RuO2(100) covered by hexagonal La(0001), coincidence cell 4 by r2SCAN+rVV10 => work of separation (WoS) 5.78 J/m^2, smallest cross-interface atomic separation 2.12 Å, work function difference (film minus the substrate) -2.35 eV
R-3m GeSb2Te4(0001) on P21/m V2O5(001) by r2SCAN+rVV10 => work of separation (WoS) 0.416 J/m^2, smallest cross-interface atomic separation 2.94 Å, interface dipole -2.82 eV
MgMoN2(10-10)/InS(101) heterostructure by r2SCAN+rVV10 with HSE06 band edges => valence-band offset (film minus the substrate) 1.87 eV, conduction-band offset (film minus the substrate) 1.26 eV
Pnma CoB(001) on Fm-3m TiN(100), fit 2 by r2SCAN+rVV10 => work of separation (WoS) 2.76 J/m^2, smallest cross-interface atomic separation 1.95 Å, work function difference (film minus the substrate) 2.47 eV
2D heterostructure CdPSe3/SnS by r2SCAN+rVV10 => interlayer binding energy 15.3 meV/Å^2, interfacial distance 3.45 Å, interface dipole -0.0199 eV
Sb2Te3(0001) covered by CsS(101) by r2SCAN+rVV10 => work of separation (WoS) 0.208 J/m^2, smallest cross-interface atomic separation 3.82 Å, interface dipole -1.60 eV
Sc6SiSe5 (space group C2/m) by DFT (r2SCAN) => work of adhesion at the interface with Mg(0001) calculated with the r2SCAN functional 0.66 J/m^2, interfacial energy with Mg(0001) (r2SCAN) 0.58 J/m^2, r2SCAN wetting ratio with Mg(0001) 0.542
hexagonal CdS(10-10) covered by TiN(100) by r2SCAN+rVV10 => smallest cross-interface atomic separation 2.47 Å, interface dipole -1.78 eV
Fdd2 Au2O3(010) on F-43m GaP(110) by r2SCAN+rVV10 with HSE06 band edges => valence-band offset (film minus the substrate) -1.26 eV, conduction-band offset (film minus the substrate) -0.973 eV
SrAg5(0001) covered by Pt(111) by r2SCAN+rVV10 => work of separation (WoS) 3.31 J/m^2, smallest cross-interface atomic separation 2.78 Å, work function difference (film minus the substrate) 2.08 eV
SnF4(001)/LaSeF(10-10) heterostructure by r2SCAN+rVV10 with HSE06 band edges => valence-band offset (film minus the substrate) -5.10 eV, conduction-band offset (film minus the substrate) -2.00 eV
LiCl(100)/RhF3(01-12) heterostructure by r2SCAN+rVV10 with HSE06 band edges => valence-band offset (film minus the substrate) 0.658 eV, conduction-band offset (film minus the substrate) 5.35 eV
YBO3(100) covered by TaB2(10-12) by r2SCAN+rVV10 (remark: this method failed a lab check: work of separation) => work of separation (WoS) 2.39 J/m^2
P63/m Nb3S4(10-10) on P-3m1 CaMg2N2(0001) by r2SCAN+rVV10 => smallest cross-interface atomic separation 1.97 Å, interface dipole 1.72 eV
2D heterostructure ZrS3/InSe by r2SCAN+rVV10 with HSE06 band edges (remark: this method failed a lab check: barrier for holes) => valence-band offset (bottom layer minus the top layer) 0.133 eV
Ba2HfS4(001)/monoclinic BiVO4(010) heterostructure by r2SCAN+rVV10 with HSE06 band edges => valence-band offset (film minus the substrate) 1.15 eV, conduction-band offset (film minus the substrate) -0.370 eV
LuN(100)/Ge(111) heterostructure by r2SCAN+rVV10 with HSE06 band edges => valence-band offset (film minus the substrate) -0.830 eV, conduction-band offset (film minus the substrate) -0.437 eV
AlAs/Zn0.6875Cd0.1875Mg0.125S0.75Te0.25 heterojunction grown on GaAs(110) by HSE06 + SOC (remark: this method failed a lab check: barrier for electrons) => conduction-band offset (second layer minus the first layer) -0.294 eV
orthorhombic InB3O6 (space group No. 72) by DFT (r2SCAN) => shear modulus μ 61 GPa, tensile modulus 162 GPa
triclinic HfZrO4(101) [baddeleyite (-101)]/NaBr(100) heterostructure by r2SCAN+rVV10 with HSE06 band edges => valence-band offset (film minus the substrate) -0.166 eV, conduction-band offset (film minus the substrate) -0.136 eV
TaN/In2AsP(001) Schottky contact by r2SCAN with HSE06 band edges (remark: this method failed a lab check: a barrier's change between two contacts on one III–V crystal; this method failed a lab check: a barrier's change between two nitrides or other such compounds on Si or Ge) => electron Schottky barrier 0.0601 eV, hole Schottky barrier 0.691 eV
SiC2N4(100) covered by PrOCl(001) by r2SCAN+rVV10 => work of separation (WoS) 0.133 J/m^2, smallest cross-interface atomic separation 2.12 Å, interface dipole -0.0636 eV
Ho2O2Se(01-11) covered by Sr3BiN(110) by r2SCAN+rVV10 => work of separation (WoS) 0.422 J/m^2, smallest cross-interface atomic separation 2.56 Å, interface dipole -0.661 eV
2D heterostructure MgI2/GaGeTe by r2SCAN+rVV10 with HSE06 band edges => conduction-band offset (top layer minus the bottom layer) 1.19 eV